Compound; Space group; System; Theory; Remark; Result
reaction Ti(CH3CH(CH3)O)(CH3C(CH3)O)* → Ti(CH3CH(CH3)O)* + CH3C(CH3)O* on Si-terminated C54-TiSi2(111); -; -; r²SCAN+rVV10//rev-vdW-DF2; "the same calculation in rev-vdW-DF2 missed its lab check; the barrier may be too low, as DFT didn't follow the whole path"; barrier height from the adsorbed reactant to the transition state 0.87 eV
MgRh6P4; No. 187; r2SCAN structure; HSE06 + Boltzmann transport with a constant relaxation time; "the same calculation in r2SCAN missed its lab check on Hall coefficients for a constant mean free path; the mean Hall coefficient's sign depends on the scattering that is assumed"; "ordinary RH at 295 K (H ∥ a, low-field limit, negative if electron-like) -4.20 ×10⁻¹⁰ m³/C; RH (ordinary, B → 0, B ∥ c, T = 295 K, negative if electron-like) -0.819 ×10⁻¹⁰ m³/C; ordinary ⟨RH⟩ (295 K, B → 0, orientation average) -3.08 ×10⁻¹⁰ m³/C"
CaF2; Fm-3m; interstitial As; r2SCAN meta-GGA; this charge state isn't settled; "As–Ca nearest-neighbour bond length for charge -2 2.59 angstrom; As–Ca nearest-neighbour bond length for charge -3 2.57 angstrom"
hydroxylated β-Ga2O3(010), with 5.8 terminal OH and 5.8 bridging OH per nm²; -; "reaction O-GaMe2* → O-Ga(CH2)* + CH4 (hydrogen transfer between ligands; following O-H* + GaMe3 → O-GaMe2* + CH4; the grafted Ga is bonded to one O and one OH of the surface), 1.37 nm² cell"; rev-vdW-DF2//r²SCAN+rVV10; "not checked against measurements; a lower path may exist; other bonds change too"; "ΔE‡ 2.50 eV; Ea,rev (from adsorbed products) 2.57 eV"
WCl6 adsorbed on bare monoclinic ZrO2(-111); -; coverage 0.75 per nm², reacted: split into WCl5 (on O and Zr) and Cl (on Zr), 1 W-Cl bond opened; rev-vdW-DF2//r²SCAN+rVV10; "not checked against measurements; other products may be lower"; reactive adsorption energy E_ads vs. gas-phase adsorbate (more negative = stronger binding) -2.96 eV
dangling bond on an Al atom bonded to three N, near Si3N4/polar-Al0.25Ga0.75N interfaces; -; 0.7 Å into the Al0.25Ga0.75N from interface 1, the metal face, (0001), of Al0.25Ga0.75N against Si3N4, total charge 0, reaction: Al-H + H′2 → Al-H′ + HH′; r²SCAN + harmonic transition-state theory; "one path at one site in one model; more than one step, with one saddle converged; only H's modes are counted; no tunnelling; not checked against measurements"; "kH/kD for the forward reaction at 125 °C 1.7; kH/kD for the forward reaction at 400 °C 1.5; ratio of reverse rate constants for H and D, kr(H)/kr(D), at 125 °C 1.7; ratio of reverse rate constants for H and D, kr(H)/kr(D), at 400 °C 1.5"
anatase TiO2 with 1 Ta for Ti and 1 N for O in 16 formula units; -; lowest arrangement found, stress-free, space group Pm; r²SCAN+rVV10; not checked against measurements; "mean bond distance around Ti 1.948 angstrom; length of the shortest bond to any titanium atom 1.889 angstrom; CN_eff(Ti) 5.9; maximum deviation of titanium from its ideal crystallographic position 0.08 angstrom; mean bond distance around Ta 1.981 angstrom; length of the shortest bond to any tantalum atom 1.932 angstrom"
tBuCOOH adsorbed on bare Cu2O(111); -; coverage 0.81 per nm², intact; r²SCAN+rVV10; -; "shortest interfacial O-Cu bond, adsorbate O to substrate Cu 1.84 angstrom; shortest O-H···O hydrogen bond length, from the adsorbate's H to the acceptor 1.48 angstrom; maximum adsorption-induced O–H bond length change 0.073 angstrom; maximum adsorption-induced C–O bond length change -0.062 angstrom"